DFT-LDA gives trigonal KNa₃Te₂O₆ [#147] (remark: doubtful: it includes the strain energy of another functional's geometry) a formation energy of -1.70 eV/atom.

DFT-LDA gives monoclinic indium digermanate (remark: doubtful: it includes the strain energy of another functional's geometry) a formation energy of -1.94 eV/atom.

PET-MAD-S 1.6 (machine-learned potential) gives orthorhombic CsBC₇ [#38] a formation energy of -0.19 eV/atom.

DFT-LDA gives L12 Ni₃Fe [#221] (remark: doubtful: it includes the strain energy of another functional's geometry) a formation energy of -0.04 eV/atom.

rSCAN predicts that hexagonal tantalum tungsten sulfide (TaW₃S₈) [#187] (remark: doubtful: it includes the strain energy of another functional's geometry) has a formation energy of -1.00 eV/atom.

PET-OMAD-S (machine-learned potential) predicts that monoclinic SnGeSiN₄ [#9] has a formation energy of -0.28 eV/atom.

GGA-PBEsol predicts that rutile-type ZrO2 [P42/mnm] has a formation energy of -3.48 eV/atom. When ZrO2 (phase not stated) is measured, the formation enthalpy is -1097 kJ/mol, or -3.79 eV/atom (298 K).

rVV10 gives rock-salt hafnium(III) nitride (remark: doubtful: it includes the strain energy of another functional's geometry) a formation energy of -1.75 eV/atom. Experiment gives HfN (Fm-3m) a formation enthalpy of -369 kJ/mol (cubic, 298 K).